At the RPBE level, the (10-10) surface of CaNiPt4 (space group P-6m2) shows a RPBE adsorption energy of H of -0.64 eV, a RPBE adsorption energy of OH of -0.84 eV and a RPBE adsorption energy of H relative to that of OH of 0.20 eV. At the r2SCAN+rVV10 level, Cu2MgSnTe4 (space group I-42m) shows a magnetic moment per atom of 0.00 μ_B/atom. According to r2SCAN+rVV10, delta-Pd2Al3 has a shear modulus G of 75 GPa and a Young's modulus of 193 GPa. According to r2SCAN, the (110) surface of NbAg (space group P4/nmm) has a γ_surf of 1.73 J/m². According to r2SCAN+rVV10, Rb8Hg4InVSi2Te16 (space group P-42m) has an incompressibility of 21 GPa. According to r2SCAN, Sr3Pd2 (space group P63/mmc) has an E_form of -0.48 eV/atom. According to RPBE, the (0001) surface plane of Li3Zr12O8N8 (space group R-3m) has a RPBE adsorption energy of H of -0.20 eV. At the G₀W₀@r2SCAN level, CsCaNdTe3 (space group Pmmn) (remark: 4f levels left out) shows a calculated G₀W₀ quasiparticle band gap of 2.53 eV. At the r2SCAN level, MgTi3V2Si2O16 (space group P-4) shows a volume per atom of 21.7 Å3/atom. According to r2SCAN, ZrPtGa2 (space group Cmcm) has an incompressibility of 155 GPa. According to r2SCAN, Y4CuZn3 (space group Im-3m) has a density of 5.76 g/cm3, an energy relative to the most stable decomposition products of 14 meV atom⁻¹, a cohesive energy per atom of 3.43 eV/atom and a total DOS at the Fermi energy of 0.77 per eV per atom. At the r2SCAN level, Ta5Ge3 (space group P4mm) shows an incompressibility of 189 GPa.